CH3F on an otherwise clean Co(0001) surface (coverage 1.19 per nm², intact) was studied in r2SCAN+rVV10, where its shortest bond from adsorbate F to surface Co equals 2.35 Å, its largest change in C-F bond length on adsorption equals 0.024 Å and its largest change in C-H bond length on adsorption equals -0.003 Å.